First-principles data

Al4NPAs2 in Pmm2 / PET-OMAD-S (machine-learned potential) / transverse speed of sound in a polycrystal: 3.707 km/s / elastic Debye temperature: 465.1 K
LaYSn2 in Pm / HSE06 / transverse speed of sound in a polycrystal: 2.378 km/s / elastic Debye temperature: 254.0 K
Al₆As₅Se in C2/m, No. 12 / r2SCAN / transverse speed of sound in a polycrystal: 3.605 km/s / elastic Debye temperature: 450.5 K
Y₂Zn₈InGa in Immm, No. 71 / PET-OMAD-S (machine-learned potential) / transverse speed of sound in a polycrystal: 2.373 km/s / elastic Debye temperature: 305.1 K
TaNb₃N₄O₄ in C2, No. 5 / SevenNet-l3i5 (machine-learned potential) / transverse speed of sound in a polycrystal: 2.707 km/s / elastic Debye temperature: 382.3 K
Co4Ni2Pt3Cu in Cm / PET-OMat-S (machine-learned potential) / transverse speed of sound in a polycrystal: 2.425 km/s / elastic Debye temperature: 348.0 K
AlGaNb2O8 in Cm / SevenNet-0+D3(BJ) (machine-learned potential) / transverse speed of sound in a polycrystal: 3.665 km/s / elastic Debye temperature: 529.0 K
V₆Cr₄MoIn in Immm, No. 71 / SevenNet-l3i5 (machine-learned potential) / transverse speed of sound in a polycrystal: 2.692 km/s / elastic Debye temperature: 377.6 K
ScIn₂AlGaN₅ in Cm, No. 8 / PBEsol / transverse speed of sound in a polycrystal: 3.364 km/s / elastic Debye temperature: 474.4 K
Mo3WCr2Pd2N2 in Fmmm / MACE-MPA-0 (machine-learned potential) / transverse speed of sound in a polycrystal: 2.913 km/s / elastic Debye temperature: 412.5 K
Ta₃NbPt₅ in Imm2, No. 44 / PET-OMat-S (machine-learned potential) / transverse speed of sound in a polycrystal: 1.968 km/s / elastic Debye temperature: 258.7 K
Ta₂CrWN₂ in P4mm, No. 99 / PBEsol / transverse speed of sound in a polycrystal: 3.541 km/s / elastic Debye temperature: 518.9 K
TiPtIn in P-62m, No. 189 / r2SCAN / transverse speed of sound in a polycrystal: 2.290 km/s / elastic Debye temperature: 293.7 K
MgHgZnCdS₄ in Pm, No. 6 / MACE-MPA-0 (machine-learned potential) / transverse speed of sound in a polycrystal: 2.007 km/s / elastic Debye temperature: 232.7 K
Zn₃CdHgSeTe₄ in Pm, No. 6 / PET-OMat-S (machine-learned potential) / transverse speed of sound in a polycrystal: 1.745 km/s / elastic Debye temperature: 184.7 K
AgAu₃In₈ in P422, No. 89 / PET-OMat-S (machine-learned potential) / transverse speed of sound in a polycrystal: 0.913 km/s / elastic Debye temperature: 108.0 K
Ir4Co in I4/m / PBEsol / transverse speed of sound in a polycrystal: 3.201 km/s / elastic Debye temperature: 445.4 K
Sc₂Ag₂HfZrS₈ in C2/m, No. 12 / PET-OMat-S (machine-learned potential) / transverse speed of sound in a polycrystal: 2.290 km/s / elastic Debye temperature: 272.6 K
Cs₃RbLi₄Si₂O₈ in P1, No. 1 / SevenNet-0+D3(BJ) (machine-learned potential) / transverse speed of sound in a polycrystal: 2.323 km/s / elastic Debye temperature: 309.6 K
Li₂AgAsSe₃S in Cm, No. 8 / PET-MAD-S 1.6 (machine-learned potential) / transverse speed of sound in a polycrystal: 1.729 km/s / elastic Debye temperature: 202.5 K
SrFeOsO₆ in P312, No. 149 / PBEsol (remark: doubtful) / transverse speed of sound in a polycrystal: 2.674 km/s / elastic Debye temperature: 379.2 K / highest zone-centre vibration of the computed cell: 688.0 cm⁻¹
ScNi3PtAu in R3m / PBEsol / transverse speed of sound in a polycrystal: 2.625 km/s / elastic Debye temperature: 365.0 K
HfTi₂O in Cmmm, No. 65 / PBEsol / transverse speed of sound in a polycrystal: 3.433 km/s / elastic Debye temperature: 468.6 K
Na₄MgZnCl₄Br₄ in Immm, No. 71 / PET-OMat-S (machine-learned potential) / transverse speed of sound in a polycrystal: 1.899 km/s / elastic Debye temperature: 210.2 K